Simulation summary

We ran GGA-PBEsol on Ti replacing Sc (TiSc) (8-fold site) in Sc5Ge3 (scandium germanide) in P63/mcm, No. 193 (1 in every 20 substituted) and found that its substitutional energy is 0.41 eV. When Ge replacing Al (GeAl) in AlTiNbO6 (aluminum titanium niobium oxide) in Cc, No. 9 (1 in every 4 substituted) is calculated with HSE, the substitutional energy is 4.22 eV. When Ca substituting for Nb in ferroelectric LiNbO3 in R3c (1 in 8) is calculated with r²SCAN, the substitutional energy is 7.77 eV. We ran GGA-PBEsol on Sn replacing Fe (SnFe) in Rh2O3(II)-type Fe2O3 (1 in every 16 substituted) (remark: doubtful: the cell isn't fully relaxed) and found that its substitutional energy is 1.26 eV. We ran GGA-PBEsol on Pt replacing Ru (PtRu) in Ba2LaRuO6 (barium lanthanum ruthenium oxide) in R-3, No. 148 (1 in every 4 substituted) (remark: not the ground state) and found that its substitutional energy is 1.41 eV. We ran r2SCAN+SOC on Nb substituting for Ta (next to 3 Mo and 11 Ta) in Ta6Mo in R-3m (1 in 24) (remark: doubtful: it includes the strain energy of another functional's geometry) and found that its substitutional energy is 0.06 eV. We ran r2SCAN+rVV10 on Mo substituting for Fe in FeAuZn in P4/nmm (1 in 8) and found that its substitutional energy is 0.89 eV. We ran r²SCAN on K replacing Sr (KSr) in SrAuP (strontium gold phosphide) in P213, No. 198 (1 in every 8 substituted) and found that its substitutional energy is 1.70 eV. We ran r2SCAN+D3(BJ) on Bi replacing Se (BiSe) (site 2 of 6) in ordered In1.5Al0.5Se3 in Cm, No. 8 (1 in every 18 substituted) (remark: doubtful) and found that its substitutional energy is 1.87 eV. We ran r²SCAN on Ga replacing W (GaW) (site 1 of 2) in monoclinic O3W in P21/c, No. 14 (1 in every 8 substituted) (remark: doubtful: it includes the strain energy of another functional's geometry) and found that its substitutional energy is 8.12 eV. When Li replacing Zn (LiZn) in Ba-Ag-Zn compound BaAg2Zn2 in I4/mmm, No. 139 (1 in every 10 substituted) is calculated with GGA-PBEsol, the substitutional energy is 0.09 eV. We ran r2SCAN+SOC on Si substituting for Al in Sr2PdZnAl6 in R-3 (1 in 24) (remark: doubtful: it includes the strain energy of another functional's geometry) and found that its substitutional energy is 0.51 eV. When Au replacing Ti (AuTi) in Ti-Ag compound Ti2Ag in I4/mmm, No. 139 (1 in every 18 substituted) is calculated with HSE, the substitutional energy is 0.20 eV. When Zr replacing Au (ZrAu) in B11 AuTi (1 in every 16 substituted) is calculated with GGA-PBEsol, the substitutional energy is 1.32 eV. When Cl substituting for Se (site 3 of 5) in HfZr2SSe5 in P3m1 (1 in 20) is calculated with rev-vdW-DF2, the substitutional energy is -0.58 eV. We ran HSE on Ga replacing Pb (GaPb) (site 2 of 4) in ordered Pb2CdSe1.5Te1.5 in Cm, No. 8 (1 in every 12 substituted) (remark: doubtful: it includes the strain energy of another functional's geometry) and found that its substitutional energy is 0.82 eV. When Zn replacing Li (ZnLi) in Li2CuAs (lithium copper arsenide) in P-3m1, No. 164 (1 in every 36 substituted) is calculated with GGA-PBEsol, the substitutional energy is 1.63 eV. When Sc substituting for Ti (site 2 of 2) in Ca3LaTi4O12 in Pm (1 in 8) is calculated with WC (remark: doubtful: it includes the strain energy of another functional's geometry), the substitutional energy is -0.90 eV. When Al substituting for Ge (site 5 of 5) in GeC in P3m1 (1 in 15) is calculated with r²SCAN, the substitutional energy is -0.01 eV. When Cl replacing O (Cl_O) (5-fold site) in YVO3 (yttrium vanadium oxide) in Pnma, No. 62 (1 in every 24 substituted) is calculated with r²SCAN, the substitutional energy is 4.06 eV. We ran vdW-DF2 on K replacing Ba (KBa) in BaTa4O6 (barium tantalum oxide) in P4/mmm, No. 123 (1 in every 4 substituted) (remark: doubtful: it includes the strain energy of another functional's geometry) and found that its substitutional energy is 1.34 eV. When Cr replacing Co (CrCo) in Ta-Co compound TaCo2 in Fd-3m, No. 227 (1 in every 16 substituted) is calculated with SevenNet-l3i5 (machine-learned potential), the substitutional energy is -0.06 eV. When In replacing Cd (InCd) (site 1 of 3) in ordered Cd0.75Zn0.25S0.25Se0.75 in Pm, No. 6 (1 in every 12 substituted) is calculated with r2SCAN+D4, the substitutional energy is 1.05 eV. When As replacing Ge (AsGe) in GeLa4Te3 in Cmmm, No. 65 (1 in every 4 substituted) is calculated with PET-OMAD-S (machine-learned potential), the substitutional energy is -1.03 eV.